DFT results

When a Ga atom (bonded to 3 O and 1 H; to 4 O without the defect; 1.74 Å from the defect) at an O vacancy holding one H (charge +1; as H on metal; the missing O was bonded to 3 Ga; nearest metals Ga at 1.8 Å, Ga at 1.9 Å, Ga at 2.5 Å, Zn at 3.4 Å and Zn at 3.6 Å) in amorphous Ga-Zn oxide (Ga:Zn = 1:2) is calculated with r2SCAN meta-GGA (remark: such values missed their lab check; a learned potential made the glass; includes a lasting rearrangement of the glass), the quadrupole coupling C_Q of ⁷¹Ga is 31.5 MHz and the field-gradient asymmetry η is 0.35.

When a Ga atom (bonded to 4 O; 3.80 Å from the defect) at an O vacancy holding one H (charge +1; as H on metal; the missing O was bonded to 2 In and 2 Ga; nearest metals Ga at 1.9 Å, In at 2.3 Å, Ga at 2.4 Å, In at 2.5 Å and Ga at 3.4 Å) in a-In-Ga-O (cation ratio In:Ga = 3:1) is calculated with HSE06 on r2SCAN geometries (remark: such values missed their lab check; a learned potential made the glass; the structure isn't a minimum in HSE06; includes a lasting rearrangement of the glass), the quadrupole coupling C_Q of ⁷¹Ga is -11.9 MHz.

We ran LAK on r2SCAN geometries on a Ga atom (bonded to 5 O; 2.40 Å from the defect) at interstitial H (charge -1; as a hydroxyl; nearest metals Ga at 2.4 Å, Zn at 2.4 Å, Zn at 2.5 Å, Ga at 3.0 Å and Ga at 3.4 Å) in amorphous Ga-Zn oxide (Ga:Zn = 2:1) (remark: such values missed their lab check; a learned potential made the glass; metals trap two of the electrons; includes a lasting rearrangement of the glass) and found that its quadrupole coupling C_Q of ⁷¹Ga is 31.6 MHz.

We ran LAK on r2SCAN geometries on a Ga atom (neighbours O at 1.93, 1.94, 1.98 and 1.99 Å; H at 1.58 Å; nearest metal Ga at 2.85 Å; 1.58 Å from the defect) at interstitial H (charge -1; as H on metal; nearest metals Ga at 1.6 Å, Ga at 2.1 Å, In at 2.9 Å, Ga at 3.0 Å and Ga at 3.0 Å) in a-In-Ga-O (cation ratio In:Ga = 1:5) (remark: such values missed their lab check; a learned potential made the glass; usually not the lowest form at this charge) and found that its quadrupole coupling C_Q of ⁷¹Ga is 11.7 MHz and its field-gradient asymmetry η is 0.85.

When a Ga atom (bonded to 4 O; 2.83 Å from the defect) at an O vacancy with one H 3.4 Å away (charge +1; as H on metal; the missing O was bonded to 1 In and 3 Ga; the metals nearest to the vacant site are Ga at 1.8 Å, Ga at 2.0 Å, Ga at 2.2 Å, In at 2.7 Å and Ga at 3.3 Å) in a-In-Ga-O (cation ratio In:Ga = 1:2) is calculated with LAK on r2SCAN geometries (remark: such values missed their lab check; a learned potential made the glass), the quadrupole coupling C_Q of ⁷¹Ga is 29.4 MHz.

We ran r2SCAN meta-GGA on a Ga atom (with a share of the trapped electrons; neighbours O at 1.90, 1.98 and 1.98 Å; nearest metal Zn at 2.42 Å; 1.75 Å from the defect) at an O vacancy with one H 2.2 Å away (charge -1; as H on metal; the missing O was bonded to 1 In, 1 Ga and 2 Zn; the metals nearest to the vacant site are Ga at 1.7 Å, Zn at 1.8 Å, Zn at 2.3 Å, In at 2.4 Å and Zn at 2.9 Å) in amorphous InGaZnO4 (cooled at 3 K/ps) (remark: such values missed their lab check; a learned potential made the glass; metals trap two of the electrons, and in HSE06 such forms are almost never as stable as charge +1) and found that its quadrupole coupling C_Q of ⁷¹Ga is -32.8 MHz and its field-gradient asymmetry η is 0.88.

When a Ga atom (bonded to 5 O; 3.23 Å from the defect) at interstitial H (charge -1; as H on metal; nearest metals Ga at 1.7 Å, Zn at 1.7 Å, Ga at 3.0 Å, Ga at 3.1 Å and Ga at 3.2 Å) in a-Ga-Zn-O (cation ratio Ga:Zn = 5:1) is calculated with HSE06 on r2SCAN geometries (remark: such values missed their lab check; a learned potential made the glass; usually not the lowest form at this charge; includes a lasting rearrangement of the glass), the quadrupole coupling C_Q of ⁷¹Ga is -13.0 MHz.

We ran HSE06 on r2SCAN geometries on a Ga atom (bonded to 4 O; 2.97 Å from the defect) at interstitial H (charge +1; as a hydroxyl; nearest metals Ga at 2.4 Å, In at 2.5 Å, Ga at 2.5 Å, Ga at 2.8 Å and Ga at 3.0 Å) in amorphous In-Ga-Zn-O (In:Ga:Zn = 2:3:1) (remark: such values missed their lab check; a learned potential made the glass; includes a lasting rearrangement of the glass; the sign means little, as η is near 1) and found that its quadrupole coupling C_Q of ⁷¹Ga is 7.6 MHz.

We ran r2SCAN meta-GGA on a Ga atom (bonded to 4 O; 3.50 Å from the defect) at an O vacancy (charge +2; the missing O was bonded to 1 Ga and 2 Zn; nearest metals Ga at 2.2 Å, Zn at 2.4 Å, Zn at 2.6 Å, Ga at 3.2 Å and Ga at 3.5 Å) in amorphous In-Ga-Zn-O (In:Ga:Zn = 1:4:1) (remark: such values missed their lab check; a learned potential made the glass; includes a lasting rearrangement of the glass) and found that its quadrupole coupling C_Q of ⁷¹Ga is 10.6 MHz and its field-gradient asymmetry η is 0.88.

When a Ga atom (bonded to 4 O; 3.19 Å from the defect) at interstitial H (charge -1; as H on metal; nearest metals Zn at 1.7 Å, Ga at 1.8 Å, Zn at 3.1 Å, Zn at 3.2 Å and Ga at 3.2 Å) in a-Ga-Zn-O (cation ratio Ga:Zn = 1:1) is calculated with LAK on r2SCAN geometries (remark: such values missed their lab check; a learned potential made the glass; usually not the lowest form at this charge), the quadrupole coupling C_Q of ⁷¹Ga is 17.2 MHz.

We ran HSE06 on r2SCAN geometries on a Ga atom (bonded to 4 O; 3.30 Å from the defect) at an O vacancy holding two H (charge 0; as two H on metals; the missing O was bonded to 2 In, 1 Ga and 1 Zn; nearest metals Zn at 1.7 Å, Ga at 2.0 Å, In at 2.8 Å, In at 2.8 Å and In at 3.2 Å) in amorphous In-Ga-Zn oxide (In:Ga:Zn = 3:2:1) (remark: such values missed their lab check; a learned potential made the glass; includes a lasting rearrangement of the glass; the sign means little, as η is near 1) and found that its quadrupole coupling C_Q of ⁷¹Ga is 17.4 MHz.

We ran HSE06 on r2SCAN geometries on a Ga atom (bonded to 4 O; 2.89 Å from the defect) at an O vacancy holding two H (charge 0; as two H on metals; the missing O was bonded to 2 In and 1 Ga; nearest metals In at 1.8 Å, In at 2.1 Å, Ga at 2.9 Å, In at 3.2 Å and In at 3.5 Å) in amorphous In-Ga-Zn oxide (In:Ga:Zn = 10:1:1) (remark: such values missed their lab check; a learned potential made the glass) and found that its quadrupole coupling C_Q of ⁷¹Ga is 21.9 MHz.

When a Ga atom (bonded to 4 O; 3.61 Å from the defect) (the higher in coupling of 2 such) at an O vacancy holding two H (charge +2; as one H on metal and a hydroxyl; the missing O was bonded to 4 In; nearest metals In at 2.1 Å, In at 2.2 Å, In at 2.5 Å, In at 2.6 Å and Ga at 3.6 Å) in a-In-Ga-O (cation ratio In:Ga = 2:1) is calculated with HSE06 on r2SCAN geometries (remark: such values missed their lab check; a learned potential made the glass), the quadrupole coupling C_Q of ⁷¹Ga is 23.7 MHz.

We ran r2SCAN meta-GGA on a Ga atom (bonded to 4 O; 3.44 Å from the defect) at interstitial H (charge -1; as H on metal; nearest metals Zn at 1.6 Å, Zn at 1.7 Å, Zn at 2.8 Å, Zn at 3.1 Å and Zn at 3.2 Å) in a-Ga-Zn-O (cation ratio Ga:Zn = 1:5) (remark: such values missed their lab check; a learned potential made the glass; usually not the lowest form at this charge; includes a lasting rearrangement of the glass) and found that its quadrupole coupling C_Q of ⁷¹Ga is -17.0 MHz and its field-gradient asymmetry η is 0.82.

We ran LAK on r2SCAN geometries on a Ga atom (bonded to 5 O; 3.58 Å from the defect) at an O vacancy with one H 2.9 Å away (charge -1; as H on metal; the missing O was bonded to 3 Ga; the metals nearest to the vacant site are Ga at 1.3 Å, Ga at 1.6 Å, Ga at 2.6 Å, Ga at 3.5 Å and Ga at 3.5 Å) in amorphous Ga2O3 (remark: such values missed their lab check; a learned potential made the glass; metals trap two of the electrons) and found that its quadrupole coupling C_Q of ⁷¹Ga is -11.3 MHz.

When a Ga atom (bonded to 6 O at 1.88 to 2.22 Å) in amorphous In-Ga-Zn-O (In:Ga:Zn = 5:1:3) (defect-free, quenched sample 6) is calculated with LAK on r2SCAN geometries (remark: such values missed their lab check; a learned potential made the glass), the quadrupole coupling C_Q of ⁷¹Ga is 20.7 MHz.